According to r2SCAN+rVV10, Sc₃TiO₆ (R3̄, no. 148) has a mass density of 4.00 g/cm³, an energy relative to competing phases of 31 meV/atom and an E_coh of 7.18 eV/atom. At the r2SCAN level, Ca₂Ga₂GeO₇ (P2₁, no. 4) shows a mass density of 4.15 g/cm³, an energy relative to competing phases of 25 meV/atom and an E_coh of 5.26 eV/atom. At the r2SCAN+rVV10 level, Rb₆SBr₄ (R3̄c, no. 167) shows a mass density of 3.33 g/cm³, an energy relative to competing phases of 67 meV/atom and an E_coh of 2.98 eV/atom. At the PBEsol level, La₂IrO₆ (P2₁/c, no. 14) shows a mass density of 7.33 g/cm³ and an energy relative to competing phases of -15 meV/atom. At the r2SCAN level, Y₁₆Si₁₂S (P1, no. 1) (NSP calculation) shows a mass density of 4.25 g/cm³, an E_coh of 5.13 eV/atom and a density of states at the Fermi level of 0.046 per eV per atom. At the PBE0 level, Mg8Sc15InO32 (R-3m) shows a mass density of 3.70 g/cm³ and an energy relative to competing phases of 42 meV/atom. At the r2SCAN level, La₂BiN (P4/nmm, no. 129) shows a mass density of 7.45 g/cm³, an energy relative to competing phases of -45 meV/atom, an E_coh of 5.23 eV/atom and a density of states at the Fermi level of 0.06 per eV per atom. At the r2SCAN+rVV10 level, Ti₂AsPo₂ (R3̄m, no. 166) shows a mass density of 8.02 g/cm³, an energy relative to competing phases of -16 meV/atom, an E_coh of 4.33 eV/atom and a density of states at the Fermi level of 0.48 per eV per atom. According to r2SCAN, Pt₂Bi₅ (C2/c, no. 15) has a mass density of 12.39 g/cm³, an energy relative to competing phases of 56 meV/atom, an E_coh of 3.43 eV/atom and a density of states at the Fermi level of 0.46 per eV per atom. At the r2SCAN level, Sr₄Ni₃O₉ (P321, no. 150) shows a mass density of 5.57 g/cm³, an energy relative to competing phases of 2 meV/atom and an E_coh of 5.05 eV/atom. According to r2SCAN, TaMoC (C2/m, no. 12) has a mass density of 12.17 g/cm³, an energy relative to competing phases of 50 meV/atom, an E_coh of 7.45 eV/atom and a density of states at the Fermi level of 0.37 per eV per atom. According to r2SCAN+rVV10, Hf₃Te (I4̄, no. 82) has a mass density of 12.65 g/cm³, an energy relative to competing phases of 20 meV/atom, an E_coh of 6.06 eV/atom and a density of states at the Fermi level of 0.58 per eV per atom. At the r2SCAN+rVV10 level, K₂RuONBr₅ (Pnma, no. 62) shows a mass density of 3.82 g/cm³, an energy relative to competing phases of 7 meV/atom and an E_coh of 3.45 eV/atom. According to r2SCAN+rVV10, Ba₄LaS₅ (I4/m, no. 87) has a mass density of 4.59 g/cm³, an energy relative to competing phases of 32 meV/atom, an E_coh of 5.26 eV/atom and a density of states at the Fermi level of 0.26 per eV per atom. At the r2SCAN+rVV10 level, MnNiP2 (Pmc21) shows a mass density of 6.12 g/cm³, an energy relative to competing phases of 47 meV/atom, an E_coh of 4.38 eV/atom and a density of states at the Fermi level of 0.37 per eV per atom. At the r2SCAN+rVV10 level, AgTeO₃ (P2₁/m, no. 11) shows a mass density of 6.95 g/cm³, an energy relative to competing phases of -2 meV/atom and an E_coh of 3.70 eV/atom. According to r2SCAN+rVV10, Pb8Sn7WTe16 (Cm) has a mass density of 7.50 g/cm³, an energy relative to competing phases of 108 meV/atom, an E_coh of 3.31 eV/atom and a density of states at the Fermi level of 0.16 per eV per atom. According to r2SCAN, Tm₂O₂(CN₂) (P3̄m1, no. 164) has a mass density of 7.37 g/cm³ and an energy relative to competing phases of -60 meV/atom. At the r2SCAN+rVV10 level, W₂AlSi₃ (P3₁12, no. 151) shows a mass density of 9.70 g/cm³, an energy relative to competing phases of 9 meV/atom, an E_coh of 6.12 eV/atom and a density of states at the Fermi level of 0.25 per eV per atom. At the r2SCAN+rVV10 level, SrIn₂P₂ (P6₃/mmc, no. 194) shows a mass density of 4.83 g/cm³, an energy relative to competing phases of -72 meV/atom and an E_coh of 3.65 eV/atom. According to r2SCAN+rVV10, MnP-type nickel monogermanide (NSP calculation) has a mass density of 8.29 g/cm³, an E_coh of 4.77 eV/atom and a density of states at the Fermi level of 0.279 per eV per atom. According to r2SCAN+U, K2MoF5 (C2/c) has a mass density of 3.18 g/cm³ and an energy relative to competing phases of -2 meV/atom. According to r2SCAN+rVV10, MgHg₂Cd₂Se₅ (C2, no. 5) has a mass density of 6.17 g/cm³, an energy relative to competing phases of 22 meV/atom and an E_coh of 2.61 eV/atom. According to r2SCAN, YZr2Sn (P4/mmm) has a mass density of 6.73 g/cm³, an energy relative to competing phases of 215 meV/atom, an E_coh of 5.02 eV/atom and a density of states at the Fermi level of 0.77 per eV per atom. At the r2SCAN level, HfSe₂S (P2₁/m, no. 11) shows a mass density of 6.60 g/cm³, an energy relative to competing phases of 6 meV/atom and an E_coh of 4.85 eV/atom. At the r2SCAN+rVV10 level, ZrSnSe4 (P-3m1) shows a mass density of 5.60 g/cm³, an energy relative to competing phases of 0 meV/atom and an E_coh of 4.38 eV/atom. According to r2SCAN+rVV10, CuCdGaS₃ (P4̄, no. 81) has a mass density of 4.64 g/cm³, an energy relative to competing phases of 24 meV/atom and an E_coh of 3.67 eV/atom. According to r2SCAN+rVV10, NASICON-type Nb₂(PO₄)₃ has a mass density of 3.24 g/cm³, an energy relative to competing phases of -9 meV/atom, an E_coh of 6.05 eV/atom and a density of states at the Fermi level of 0.17 per eV per atom. When LiGdMo2O8 (scheelite, I41/a) is measured, the density is 5.25 g/cm³ (single crystal, X-ray). At the r2SCAN level, LiGdMo2O8 (I-4) shows a mass density of 5.38 g/cm³, an energy relative to competing phases of 5 meV/atom and an E_coh of 5.88 eV/atom. According to HSE06, Sr₇Ag₈Sn(AsO₄)₈ (P1, no. 1) has a mass density of 5.29 g/cm³ and an energy relative to competing phases of 53 meV/atom. At the r2SCAN+U level, Sr₃Ga₂O₆ (R3̄m, no. 166) shows a mass density of 4.64 g/cm³ and an energy relative to competing phases of 53 meV/atom. According to r2SCAN, Na2NiP2 (Cmcm) has a mass density of 2.89 g/cm³, an energy relative to competing phases of 16 meV/atom and an E_coh of 3.25 eV/atom.